DFT results

Q: What does transition-state theory with Eckart tunneling on ωB97M-V//ωB97X-D3(BJ) give for the gas-phase reaction Hf(CH3)2Cp2 + SiF(OH)(OSiH3)2 → Hf(OSiF(OSiH3)2)(CH3)Cp2 + CH4 (second reactant: a molecular model of a silanol beside a fluoride; surface modeled: silica) (remark: not checked against measurements; overstated, as the saddle lies below the reactants)?
A: The log10(k<sub>∞</sub>/cm³ molecule⁻¹ s⁻¹) at 100 °C is -19.3, the log10(k<sub>∞</sub>/cm³ molecule⁻¹ s⁻¹) at 200 °C is -19.1, the log10(k<sub>∞</sub>/cm³ molecule⁻¹ s⁻¹) at 300 °C is -19.0 and the log10(k<sub>∞</sub>/cm³ molecule⁻¹ s⁻¹) at 400 °C is -18.9.

Q: What does a mean-field microkinetic model on rev-vdW-DF2 (worse than guessing on published processes) give for thermal ALD of Al3Sc on Al/Sc-terminated Al3Sc(111) from ScCl3, then Al(CH3CH(CH2)CH3)3 (doses: 10 Pa for 2 s then 100 Pa for 10 s, with 5 s purges) (remark: this model missed its lab check; the cycles deposit an excess of the co-reactant's metal; the co-reactant alone keeps depositing its own metal; growth may be false, as a reactant would probably just condense)?
A: The net Al atom uptake per ALD cycle at 200 °C is 210 atoms/nm² and the net Sc atom uptake per ALD cycle at 200 °C is 0.066 atoms/nm².